Simulation summary

Within r2SCAN+SOC, AgMoZr₆(1 0 0) (C2/m) (7.0 Å film) is found to have an electron work function of 3.9 eV.